DFT results

Cd3RhO6 [Ia-3, no. 206]
functional: hybrid DFT (HSE06)
calculated energy band gap: 0.9 eV

AuSn2SiAs3 [Cm, no. 8]
functional: r2SCAN+rVV10
crystal density: 6.56 g cm⁻³
decomposition energy ΔE_d (compound minus competing phases): 105 meV per atom
cohesive energy: 3.55 eV per atom
electronic DOS g(E_F): 0.24 per eV per atom

IrP2O5 [Cmcm, no. 63]
functional: r2SCAN+rVV10
calculated E_g^dir: 0.66 eV

Pb2IrO4 [P42/mbc, no. 135]
functional: DFT (r2SCAN)
largest site-resolved magnetic moment: 0.32 Bohr magnetons
magnetization: 0.00 T
Fermi-level spin polarization magnitude: 0.00 %
energy by which FM order is favored over the best competing order: -9.3 meV per magnetic atom

MnZrSe3 [I41/amd, no. 141]
functional: r2SCAN+rVV10
crystal density: 5.12 g cm⁻³
decomposition energy ΔE_d (compound minus competing phases): 51 meV per atom
cohesive energy: 4.77 eV per atom

V2CrAl [F-43m, no. 216]
functional: DFT (r2SCAN)
calculated energy band gap: 0.0 eV

Ca3RuO5 [P-1, no. 2]
functional: DFT (r2SCAN)
crystal density: 4.24 g cm⁻³
decomposition energy ΔE_d (compound minus competing phases): 54 meV per atom
cohesive energy: 5.50 eV per atom

CoTa2O7 [P-1, no. 2]
functional: HSE06+D3
cell volume per atom: 11 Å³ per atom

CuIn4O3(OH)9 [P1, no. 1]
functional: r2SCAN+rVV10
crystal density: 4.92 g cm⁻³
decomposition energy ΔE_d (compound minus competing phases): 41 meV per atom
cohesive energy: 4.04 eV per atom

LaYNiS5 [P-1]
functional: r2SCAN+rVV10
crystal density: 4.53 g cm⁻³
decomposition energy ΔE_d (compound minus competing phases): 92 meV per atom
cohesive energy: 5.25 eV per atom
electronic DOS g(E_F): 0.14 per eV per atom

MgCuZn3 [P1, no. 1]
functional: DFT (r2SCAN)
crystal density: 6.45 g cm⁻³
decomposition energy ΔE_d (compound minus competing phases): 28 meV per atom
cohesive energy: 2.13 eV per atom
electronic DOS g(E_F): 0.25 per eV per atom

Pt2WO5 [I41/a, no. 88]
functional: DFT (r2SCAN)
crystal density: 9.93 g cm⁻³
decomposition energy ΔE_d (compound minus competing phases): 272 meV per atom
cohesive energy: 5.33 eV per atom

FePdPt [P3m1, no. 156]
functional: DFT (r2SCAN)
crystal density: 13.83 g cm⁻³
decomposition energy ΔE_d (compound minus competing phases): 71 meV per atom
cohesive energy: 5.00 eV per atom
electronic DOS g(E_F): 0.64 per eV per atom

FeCuAl2 [P4/mmm, no. 123]
functional: DFT (r2SCAN)
bulk modulus K: 136 GPa

Ba3HfSe5 [C2/m, no. 12]
functional: DFT (r2SCAN)
cell volume per atom: 32 Å³ per atom

Mn2TiSi [I4/mmm], (100) surface
functional: DFT (r2SCAN)
WF: 4.4 eV